1. rhombohedral Ni2CuAl4(11-20) surface (R-3m), 4.1 Å film: optB88-vdW computed band gap 0.00 eV
2. Zn7Al (P-6m2), neutral Zn vacancy (site 2 of 3), 48-atom cell: r2SCAN mean outward shift of the defect site's first shell of neighbours -0.120 Å, largest shift of a host atom 0.231 Å
3. orthorhombic silver gallium sulfide(010) surface, 11.9 Å film: HSE06 ionization energy 6.64 eV
4. orthorhombic ZrNb7Ni (Imm2): r2SCAN density of states within about 0.4 eV of the Fermi level 1.020 states/eV per atom, energy of mixing from Zr8Ni and Nb8Ni in the I4/mmm structure 33.12 meV/atom
5. monoclinic PbTi3O7 (P2_1/m), gold substitutional on lead, 1 in 4: HSE12s computed gap between filled and empty levels 2.067 eV, net spin moment of the cell 1 μB, largest spin moment on one atom 0.605 μB
6. trigonal ScCu8Sn3 (P3m1), neutral tin antisite on the copper site (site 2 of 4), 36-atom cell: HSE06 density of states within about 0.4 eV of the Fermi level 0.286 states/eV per atom
7. tetragonal NiCu4 (I4/mmm): vdW-DF2 density of states within about 0.2 eV of the Fermi level 0.471 states/eV per atom
8. Pd6Au5Al (Immm), neutral Pd vacancy (next to 2 Al, 6 Au and 5 Pd), 24-atom cell: r2SCAN density of states within about 0.4 eV of the Fermi level 0.354 states/eV per atom